Simulation summary

| Crystal | Symmetry | System | Functional | Result |
|---|---|---|---|---|
| HgCd3Sb3As2P3 | P1 | - | HSE06 hybrid DFT | volume 26.4 Å³ per atom |
| intermetallic DyYbMg6 | #123 | - | r2SCAN meta-GGA | density 4.07 g/cm³; energy above competing phases 8 meV/atom; states at Fermi level 0.48 per eV per atom |
| intermetallic NiBe3 | #11 | - | r2SCAN meta-GGA | density 4.28 g/cm³; energy above competing phases 8 meV/atom; cohesive energy 4.30 eV/atom; states at Fermi level 0.26 per eV per atom |
| chalcopyrite ZnSiSb2 | - | temperature: 300, mass of: Zn, mass: 200.0 | Boltzmann equation in r²SCAN, with Zn's mass set to 200 | mean lattice thermal conductivity at 300 K by the Boltzmann equation in r2SCAN, with one element's mass changed 7.78 W/(m K); lattice thermal conductivity in its best direction at 300 K by the Boltzmann equation in r2SCAN, with one element's mass changed 7.82 W/(m K); lattice thermal conductivity in its worst direction at 300 K by the Boltzmann equation in r2SCAN, with one element's mass changed 7.76 W/(m K); ratio of the best direction's lattice thermal conductivity to the worst's at 300 K by the Boltzmann equation in r2SCAN, with one element's mass changed 1.01; mean lattice thermal conductivity with one isotope of each element at 300 K by the Boltzmann equation in r2SCAN, with one element's mass changed 8.18 W/(m K); mean width of the phonons, as a share of their frequency, at 300 K by the Boltzmann equation in r2SCAN, with one element's mass changed 0.69 % |